Formula  Symmetry  Case  Method  Remark  ⁶⁹Ga isotropic hyperfine coupling [MHz]  Anisotropic part (A∥ − a_iso)/2 of the ⁶⁹Ga hyperfine interaction [MHz]
wurtzite gallium(III) nitride  P63mc  magnesium–vacancy defect pair (Mg_Ga–Vac_N), charge +1, spin 1/2, about Cs symmetry, nucleus: Ga with 3 N at 1.89 Å, 3.55 Å from the atom with the most spin  PBEsol on HSE06 geometries  this charge is never the stable one; the isotropic part lacks core polarization  22.8  22.6
IGZO  P2/m  platinum-for-gallium substitution, Ga and Zn ordered in rows, charge 0, spin 1/2, about Cs symmetry, nucleus: Ga with 5 O at 1.91 to 2.02 Å, 3.14 Å from the atom with the most spin  DD-PBE0 on HSE06 geometries  the isotropic part lacks core polarization  -26.8  0.32
monoclinic gallia  -  iron–hydrogen defect pair (Fe_Ga–H_i), charge +1, spin 5/2, on the Ga site with 6 O at a mean 2.00 Å, about Cs symmetry, nucleus: Ga with 4 O at 1.83 to 1.85 Å, 3.31 Å from the atom with the most spin, mean of 2 alike  HSE06  the isotropic part lacks core polarization  5.84  0.85
3C-gallium(III) phosphide  -  oxygen-for-phosphorus substitution, charge 0, spin 1/2, about C3v symmetry, nucleus: Ga with 3 P at 2.36 Å, with the most spin  HSE06  the isotropic part lacks core polarization  1662  80.9
diamond cubic silicon  -  gallium–vacancy defect pair (Ga_Si–Vac_Si), charge -1, spin 1, about C3v symmetry, nucleus: Ga with 3 Si at 2.39 Å, part of the defect, 3.73 Å from the atom with the most spin  PBEsol on HSE06 geometries  the isotropic part lacks core polarization  -8.12  -2.48
zinc-blende gallium(III) arsenide  F-43m  gallium-on-arsenic antisite defect, charge -1, spin 1/2, about C3v symmetry, nucleus: Ga with 3 As at 2.45 to 2.46 Å and 1 Ga at 2.55 Å, 2.55 Å from the atom with the most spin  PBEsol on HSE06 geometries  the isotropic part lacks core polarization  416  49.3